DFT-PBEsol predicts that neutral antisite Co on the Al sublattice (site 4 of 4) in hexagonal Al$_{7}$Co in P-6m2 (32-atom cell) has a mean outward shift of the defect site's first shell of neighbours of -0.078 Å and a largest shift of a host atom of 0.171 Å. DFT-PBE predicts that a neutral Hg-on-Se antisite in Hg2TeSe in P-4m2 (32-atom cell) has a mean outward shift of the defect site's first shell of neighbours of 0.314 Å and a largest shift of a host atom of 0.328 Å.